First-principles data

O dangling bond (backed by one Si) with added F near the interface of SiO2 on Si0.75Ge0.25(001) strained to Si, d<sub>int</sub> = 5.4 Å (in a-SiO<sub>2</sub>, from interface #1); r2SCAN meta-GGA (remark: one site in one model; shallow levels aren't counted; a lower structure may be missing; the passivant doesn't stay bonded at the defect; the defect moves or rebonds away from this site); stable charge from the valence band maximum to the conduction band minimum of Si<sub>0.75</sub>Ge<sub>0.25</sub> -1 e